{"formula": "bare Mo(110) versus amorphous Si2N2O with 1.7 NH2, 3.4 OH and 3.4 NH per nm²", "case": "initial uptake of Mo(CO)6 with no inhibitor, precursor pressure of 10 Pa", "xc": "transition-state theory on r2SCAN+rVV10 (no better than guessing on published processes)", "remark": "this method missed its lab check on sticking probabilities; first steps on ideal surfaces, not a film's selectivity; one patch of a glass that a learned potential made; the slab has a lower form; this approach missed its lab check on selectivity; uptake on Mo(110) may be too high", "log10 of the uptake rate on Mo(110) over that on Si2N2O (150 °C)": 11.7, "log10 of the uptake rate on Mo(110) over that on Si2N2O (250 °C)": 10.2, "log10 of the uptake rate on Mo(110) over that on Si2N2O (350 °C)": 9.1}